DFT results

In6Al2O (space group Fm-3m); r²SCAN; density of electronic states g(E) within roughly 0.2 eV on either side of the Fermi level: 0.423 states/eV per atom
GeSi<sub>7</sub> (space group R-3m), +2.4% biaxial strain in the (0001) plane; HSE06; density of electronic states g(E) within roughly 0.2 eV on either side of the Fermi level: 0.381 states/eV per atom; ΔE vs. the undeformed cell: 12.10 meV/atom; mean in-plane stress σ<sub>∥</sub> (positive = tensile): 3.411 GPa
CaLaAu<sub>2</sub>Pb<sub>2</sub> (space group P-3m1); PBEsol; density of electronic states g(E) within roughly 0.2 eV on either side of the Fermi level: 0.401 states/eV per atom; Voigt–Reuss–Hill shear modulus: 32.40 GPa; Hill Young's modulus E<sub>H</sub>: 82.96 GPa; elastic stiffness constant C<sub>11</sub>: 138.4 GPa; elastic stiffness constant C<sub>12</sub>: 64.46 GPa; elastic stiffness constant C<sub>13</sub>: 36.63 GPa
Ba<sub>3</sub>SrAu<sub>2</sub>O (space group C2/m), -0.5% uniaxial strain along [010]; PBEsol (remark: doubtful: it relaxed to a cell whose proportions differ from the given one's by over 8%); density of electronic states g(E) within roughly 0.2 eV on either side of the Fermi level: 0.746 states/eV per atom; ΔE vs. the undeformed cell: 0.162 meV/atom; uniaxial stress (tension positive): -0.207 GPa
FeCoSi (space group P63/mmc), on the lattice of FeCoGa; LDA (VWN); density of electronic states g(E) within roughly 0.2 eV on either side of the Fermi level: 1.149 states/eV per atom; spin polarization near the Fermi level: -47.98 %; maximum spin magnetic moment on a single atom: 2.033 μB
Ti<sub>2</sub>C (space group P-3m1); r²SCAN; density of electronic states g(E) within roughly 0.2 eV on either side of the Fermi level: 0.711 states/eV per atom; mean Fermi speed: 2.707 10⁵ m/s; Voigt–Reuss–Hill shear modulus: 56.81 GPa; Hill Young's modulus E<sub>H</sub>: 150.6 GPa; elastic stiffness constant C<sub>11</sub>: 360.9 GPa; elastic stiffness constant C<sub>12</sub>: 67.98 GPa
CuSe (space group I4/m), on the lattice of AuSe; N12; density of electronic states g(E) within roughly 0.2 eV on either side of the Fermi level: 0.421 states/eV per atom
AsAl<sub>3</sub>N<sub>3</sub>Sb (space group Cm); AM05; density of electronic states g(E) within roughly 0.2 eV on either side of the Fermi level: 0.053 states/eV per atom
CrRh<sub>3</sub> (space group Pm-3m), +1% biaxial strain in the (001) plane; LDA; density of electronic states g(E) within roughly 0.2 eV on either side of the Fermi level: 0.909 states/eV per atom; mean Fermi speed: 4.879 10⁵ m/s; spin polarization near the Fermi level: 39.76 %; maximum spin magnetic moment on a single atom: 1.389 μB; magnetocrystalline anisotropy energy E<sub>MCA</sub> (positive favors an easy axis): -0.005 meV/atom; E<sub>MCA</sub>/V (easy axis positive): -0.065 MJ/m³
Hf<sub>2</sub>V<sub>3</sub>N<sub>5</sub> (space group P-6m2), on the lattice of Nb2V3N5; PBEsol; density of electronic states g(E) within roughly 0.2 eV on either side of the Fermi level: 0.374 states/eV per atom
CrSeS (space group P3m1); LDA; density of electronic states g(E) within roughly 0.2 eV on either side of the Fermi level: 0.632 states/eV per atom; mean Fermi speed: 3.025 10⁵ m/s; spin polarization near the Fermi level: 68.55 %; maximum spin magnetic moment on a single atom: 2.056 μB
SrNiCuSi (space group P6<sub>3</sub>mc); PBEsol; density of electronic states g(E) within roughly 0.2 eV on either side of the Fermi level: 0.444 states/eV per atom
CoPS<sub>3</sub> (space group C2/m); rev-vdW-DF2 (remark: doubtful: two programs disagree under rev-vdW-DF2); density of electronic states g(E) within roughly 0.2 eV on either side of the Fermi level: 0.430 states/eV per atom
Zr3Rh4Ni (space group P4/mmm); r²SCAN (remark: doubtful: the average over energy may be far from the value at the Fermi level itself, and can even change the other way); density of electronic states g(E) within roughly 0.2 eV on either side of the Fermi level: 0.515 states/eV per atom
TiWPt<sub>2</sub>Al<sub>4</sub> (space group Pmm2), -3% biaxial strain in the (001) plane, other dimensions held; HSE06; density of electronic states g(E) within roughly 0.2 eV on either side of the Fermi level: 0.271 states/eV per atom
CaSc<sub>2</sub>Pt<sub>3</sub> (space group P4/mmm), +3% uniaxial strain along [001]; mBEEF; density of electronic states g(E) within roughly 0.2 eV on either side of the Fermi level: 0.518 states/eV per atom